Calculated properties

| Crystal | Symmetry | Functional | Result |
|---|---|---|---|
| Sr2CdWO6 | C2/m, no. 12 | DFT (r2SCAN) | formation energy -2.62 eV/atom |
| Mn<sub>2</sub>Fe<sub>2</sub>O<sub>5</sub> | Cmcm, No. 63 | r2SCAN+U | volume 10.4 Å³/atom |
| NaCuSnSe<sub>2</sub> | P4/nmm, No. 129 | hybrid DFT (HSE06) | formation energy -0.60 eV/atom |
| LaIr<sub>3</sub>Si<sub>2</sub> | P6/mmm, No. 191 | DFT (PBE) | bulk modulus 197 GPa |